DFT results

## CsHgAsS4 (I-4)
r²SCAN+rVV10 results
first-step gravimetric O₂ capacity: 6.0 %

## monoclinic Cu₂SiSe₃ (Cc, monoclinic)
r2SCAN results
theoretical density: 5.26 g/cm³
energy relative to competing phases: 17 meV per atom
E_coh per atom: 3.70 eV per atom
experiment: density 5.15 g/cm³ (β, monoclinic)